First-principles data

Cl3PSr3 [Pm-3m, No. 221] by PET-OMat-S+D3(BJ) (machine-learned potential) => volume 30.6 Å3/atom